Computed values

Task: estimate the r2SCAN result for tetragonal hafnium tantalum silicide HfTaSi [P4/mbm].
Answer: crystal density 12.53 g/cm3, formation energy with respect to competing phases 45 meV atom⁻¹, cohesive energy Ec 7.03 eV per atom and DOS at EF 0.48 per eV per atom

Q: What does r²SCAN, harmonic give for trigonal TlPb2 intermetallic [P-3m1]?
A: The lowest optical phonon frequency ω_opt(Γ) in r2SCAN (< 0 if imaginary) is 26 cm-1, the r2SCAN frequency of the highest-lying Γ phonon before the LO-TO correction is 61 cm-1, the lowest cell-doubling phonon frequency (r2SCAN, negative if imaginary) is 14 cm-1, the r2SCAN imaginary soft-mode frequency (most negative value, 0 if none) is 0 cm-1, the ω_max (r2SCAN) is 71 cm-1 and the r²SCAN mean phonon frequency is 44 cm-1.

Q: What does HSE06 give for orthorhombic barium dysprosium silver telluride BaDyAgTe3 [Cmcm] (temperature: 300)?
A: The highest principal lattice thermal conductivity at room temperature from the Peierls–Boltzmann equation with the HSE06 hybrid functional is 1.56 W/m-K, the isotropic average of κl at room temperature in the absence of isotopic disorder (HSE06 Boltzmann transport calculation) is 1.07 W/m-K, the relative contribution of four-phonon processes to the scattering of heat-carrying modes at room temperature, from the Boltzmann transport equation with HSE06 is 12.6 %, the MFP below which phonons contribute 50% of κ_lat at room temperature (HSE06, BTE) is 15.5 nm, the lattice thermal conductivity κa at room temperature (Boltzmann transport, HSE06 hybrid functional) is 1.56 W/m-K and the b-axis lattice thermal conductivity at room temperature (HSE06, phonon BTE) is 0.72 W/m-K.

Q: What does r2SCAN give for tetragonal iron aluminum silicide Fe5AlSi4 [P4/mmm]?
A: The shear modulus is 158 GPa and the Young's modulus is 393 GPa.